Calculations on the gas-phase ligand exchange ZnH(C2H5) + SiH4 → ZnH2 + SiH3CH2CH3 with ωB97X-D3(BJ) yield a Zn-H distance (new bond in the first product) of 1.54 Å, a Zn-H Mayer bond order (new bond in the first product) of 0.96, a Hirshfeld charge on the Zn in the first product of 0.35 e, a Si-C distance (new bond in the second product) of 1.87 Å, a Si-C Mayer bond order (new bond in the second product) of 1.06 and a Hirshfeld charge on the Si in the second product of 0.30 e.